First-principles data

Compound	Space group	Functional	Average electron effective mass [m_0]
CdPoI	C2/m, No. 12	r2SCAN+rVV10	0.23